First-principles data

MgSnTe2 (P4/nmm) by PET-OMAD-S (machine-learned potential) => bulk elastic modulus 46 GPa
TaAlRu (Pmma) by GGA-PBEsol => bulk elastic modulus 195 GPa
Sr3NiO4 (R-3c, No. 167) by MACE-MPA-0 (machine-learned potential) => bulk elastic modulus 84 GPa
HgInPSe (R3m, No. 160) by SOGGA => bulk elastic modulus 61 GPa
ScTaCoZn (P4mm, No. 99) by MACE-MPA-0 (machine-learned potential) => bulk elastic modulus 109 GPa
La3Al4Ge2 (C2/m, No. 12) by HSE => bulk elastic modulus 74 GPa
Zn4PbGeO8 (C2/m, No. 12) by SevenNet-l3i5+D3(BJ) (machine-learned potential) => bulk elastic modulus 144 GPa
CdInBiTe (R3m, No. 160) by GGA-PBEsol => bulk elastic modulus 38 GPa
Ag4Al (R-3m, No. 166), at the lattice parameters of Ag4Sn by GGA-PBEsol => bulk elastic modulus 57 GPa
Mn2CoPd9 (P4/mmm, No. 123) by PET-OMat-S (machine-learned potential) => bulk elastic modulus 145 GPa
Pb2AuO2I (R-3m, No. 166) by GGA-PBEsol => bulk elastic modulus 55 GPa
LuCu2Ni2In (P-4m2, No. 115) by PET-OMat-S (machine-learned potential) => bulk elastic modulus 119 GPa